DFT results

compound & space group & system & theory & remark & result \\
\hline
La2CuGe3 & Fmmm & - & DFT-r2SCAN & - & compression modulus 83 GPa \\
ordered Mg$_{0.5}$Zn$_{0.5}$S & Pmn2$_{1}$ & - & DFT-r2SCAN & - & theoretical minimum direct band gap 3.32 eV \\
NbCo2Pt & P4/mmm & - & DFT-r2SCAN & metallic, and in good metals electrons carry most of the heat & ratio of bulk modulus to shear modulus 1.75; speed of longitudinal sound waves 5.80 km s⁻¹; speed of sound (transverse waves) 3.31 km s⁻¹; average acoustic velocity 3.67 km s⁻¹; Θ$_{D}$ 463 K; minimum lattice thermal conductivity 1.2 W/m-K \\
SrGaPO & P63mc & - & DFT-r2SCAN & - & compression modulus 73 GPa \\
Hf2TiRu3 & P4/mmm & 99Ru Mössbauer spectrum & DFT-r2SCAN & - & site-averaged isomer shift δ$_{IS}$ (rel. to Ru metal) -0.06 mm/s \\
KMoH$_{2}$Cl$_{8}$ & P$\bar{1}$ & - & r2SCAN+U+rVV10 & - & E$_{hull}$ 31 meV per atom; density ρ 2.27 g/cc \\
Pd$_{3}$Al$_{2}$ & P6$_{3}$/mmc & - & DFT-r2SCAN & - & palladium 4d density of states at the Fermi energy per eV per palladium atom 0.12; aluminum 3p density of states at the Fermi energy per eV per aluminum atom 0.27 \\
NdTmS$_{3}$ & P2$_{1}$/m & - & DFT-r2SCAN & - & NN Tm–S separation 2.60 Å; NN Nd–S separation 2.82 Å \\
HfGa$_{12}$ & Im$\bar{3}$ & - & DFT-r2SCAN & - & closest Ga–Ga contact distance 2.78 Å; NN Hf–Ga separation 2.85 Å \\
Sn$_{2}$VF$_{6}$ & C2/c & 119Sn Mössbauer spectrum & DFT-r2SCAN & - & Sn Mössbauer shift δ (w.r.t. CaSnO$_{3}$ or SnO$_{2}$) 3.65 mm/s; quadrupole splitting (QS) at the Sn site 1.83 mm/s; V$_{zz}$(Sn) -21.8 ×10²¹ V/m²; quadrupole asymmetry parameter for tin 0.28 \\
Ca$_{3}$Au$_{4}$Ge$_{4}$ & Immm & - & DFT-r2SCAN & - & unscreened Drude plasma frequency ħω_p 4.40 eV; lowest unscreened intraband plasma energy over electric-field directions 4.12 eV; energy of the lowest-lying plasmon 12.78 eV; −Re(ε)/Im(ε) at a wavelength of 633 nm 0.03; total solar absorptance of an opaque surface 45 %; luminous transmittance T$_{lum}$ for a 10 nm thin film 43 % \\
AgIn6Sn3 & P21/m & - & DFT-r2SCAN & - & NN Ag–In separation 2.84 Å; NN In–Sn separation 2.98 Å; closest Sn–Sn contact distance 3.05 Å \\
Na$_{2}$MnSiO$_{4}$(CO$_{3}$) & P2$_{1}$/m & - & r2SCAN+U & - & per-atom electron population of the occupied O(2p) states 5.0; oxygen 2p band centre (filled states only, valence band top at zero) -2.87 eV \\
Au$_{14}$ZnGa & Cmmm & - & DFT-r2SCAN & - & per-atom electron population of the occupied Ga(4p) states 2.5; normalized first moment of the occupied Ga 4p projected density of states about E$_{F}$ -4.44 eV \\
LaCeBr6 & Amm2 & - & r2SCAN+rVV10 & - & electron density-of-states effective mass 28 m0; 300 K effective density of conduction-band states N$_{C}$ 3.8e+21 per cm³; gap to the next-higher conduction band in the same spin channel 0.00 eV; m$_{h}$* (DOS) 26 m0; effective density of states for holes at room temperature 3.3e+21 per cm³; splitting between the top valence band and the next same-spin band 0.00 eV \\
TlAgUSe$_{4}$ & P$\bar{1}$ & - & r2SCAN+rVV10 & - & magnetization M 0.22 μB/atom \\
PdCuIn$_{4}$ & I422 & - & DFT-r2SCAN & - & V/N 19.9 Å³ per atom \\
Ca$_{3}$Al$_{2}$Ge$_{2}$ & Immm & - & DFT-r2SCAN & - & ρλ along the worst axis 300 ×10⁻¹⁶ Ω m² \\
Ba$_{2}$Mn$_{2}$S$_{5}$ & P4/mmm & - & DFT-r2SCAN & - & NN Mn–S separation 2.31 Å; NN Ba–S separation 3.20 Å \\
Ag$_{2}$SnTeS$_{2}$ & Imm2 & - & r2SCAN+rVV10 & - & electron density-of-states effective mass 0.098 m0; 300 K effective density of conduction-band states N$_{C}$ 7.6e+17 per cm³; E$_{CB2}$ − E$_{CB1}$ 1.62 eV; valence-band hole effective mass 0.46 m0; m$_{h}$* (DOS) 1.0 m0; effective density of states for holes at room temperature 2.6e+19 per cm³ \\
Y$_{3}$Pt & Cmcm & - & DFT-r2SCAN & - & heat of formation -0.72 eV/atom \\
Ti$_{6}$PtAs$_{2}$ & P$\bar{6}$2m & - & DFT-r2SCAN & - & interband ε$_{2}$ at 3 eV 17; interband ε$_{2}$ at 5 eV 7.7 \\
Mo$_{3}$FeB$_{3}$ & Cmcm & - & DFT-r2SCAN & - & ρλ along the worst axis 15.3 ×10⁻¹⁶ Ω m²; transport spin polarisation -17 % \\
Ta$_{5}$Nb$_{4}$W & P4/mmm & - & DFT-r2SCAN & - & N(E$_{F}$) including spin-orbit coupling 1.26 per eV per atom; cohesive energy including spin-orbit coupling 7.07 eV/atom \\